Computed values

Calculations on Ba2Mg2GeSi (P-6m2) with DFT (r2SCAN) yield a formation energy from the elements of -0.47 eV/atom.
Calculations on CsCl-type RhIn (Pm3̄m, #221) with DFT (r2SCAN) yield a spectral position of the reflectivity minimum of 480 nm and a reflectance R(λ_dip) of 41 %.
With DFT (r2SCAN), we obtain for Au₈ZnGa₂ (P1̄, #2) a Drude plasma frequency of 5.77 eV, an rms band velocity at the Fermi level of 10.0 ×10⁵ m/s, a ρλ of 15.6 ×10⁻¹⁶ Ω m², a plasma frequency along the direction where it is lowest of 5.42 eV, a maximum plasma frequency of 6.03 eV and a resistivity–mean free path product along the best axis of 14.6 ×10⁻¹⁶ Ω m².
Calculations on Y₂MnIr₃Si₄ (P4̄m2, #115) with DFT (r2SCAN) yield a mean Bader charge on yttrium atoms of 1.80 e, a mean Bader charge on manganese atoms of 0.49 e, a mean Bader charge on iridium atoms of -2.32 e and a mean Bader charge on silicon atoms of 0.72 e.